Formula, Space group, Case, Functional, Spread of the onset of absorption between polarisations [eV], Absorption coefficient at 589 nm [per μm], Limiting solar efficiency of a film 500 nm thick [%], Electronic permittivity by independent particles, Abbe number
calcium lead sulfide Ca₃PbS₄, Pmmm, "gap: HSE06, wavelength: 589, thickness: 500", r²SCAN with independent particles and HSE06's gap, 0.51, 0.00, 5.9, 6.14, 7.1